ωB97X-D3(BJ) run on the gas-phase insertion Si2H6 + SiH2 → Si3H8 finished: Si-H distance (reacting bond in the first reactant) = 1.49 Å, Si-H Mayer bond order (reacting bond in the first reactant) = 0.95, Hirshfeld charge on the Si at the reaction site in the first reactant = 0.20 e
B3LYP-D4/C-PCM run on third transition state in the aqueous cleavage of the Si-H bond of SiH(SiH3)2-H (a cluster model of silicon) by OH⁻, 4 further explicit waters, etchant at 1 mol/L, associative path; at this point: H transfer finished: Si-H distance (bond to the leaving group) = 3.259 Å, magnitude of the imaginary frequency = 746 cm-1